Simulation summary

## Ca4Zr4S7O5 in P1, no. 1
PBE results
remark: doubtful: the cell and its end members may not have kept one structure
ΔH_mix relative to CaZrO3 (Pnma) and CaZrS3 (Pnma): 99.06 meV per atom